Computed values

Task: estimate the r2SCAN+U result for K2U3O10 [I4/mmm].
Answer: total magnetic moment per atom 0.00 μ_B/atom

Task: estimate the DFT-r2SCAN result for YGe2 [I4_1/amd] (nonmagnetic calculation).
Answer: cell volume per atom 21.6 Å³/atom

Task: estimate the DFT-PBE result for Li3Ni2Ga3 [Pn-3m].
Answer: cell volume per atom 12.8 Å³/atom

Task: estimate the DFT-r2SCAN result for CuCl4 [P2_1/c].
Answer: formation energy -0.45 eV atom⁻¹

Task: estimate the DFT-r2SCAN result for ThCo2B2 [I4/mmm].
Answer: total magnetic moment per atom 0.00 μ_B/atom

Q: What does DFT-HSE06 give for Na2Zn(SeO4)2·2H2O [P-1]?
A: The calculated energy band gap is 5.49 eV.

Q: What does r2SCAN+U give for Ni2V2O7 [C2/m]?
A: The density ρ is 4.24 g/cm3.

Q: What does DFT-r2SCAN give for TcSi2 [Fm-3m]?
A: The total magnetic moment per atom is 0.00 μ_B/atom.

Q: What does DFT-r2SCAN give for KBiSe2 [R-3m]?
A: The total magnetic moment per atom is 0.00 μ_B/atom.

Q: What does r2SCAN+rVV10 give for TlLaO2 [R-3m]?
A: The cell volume per atom is 19.0 Å³/atom.

Q: What does DFT-r2SCAN give for VMn2H6 [Immm]?
A: The cell volume per atom is 6.9 Å³/atom.

Q: What does DFT-r2SCAN give for Fe2GaIrO6 [R3]?
A: The formation energy is -1.48 eV atom⁻¹.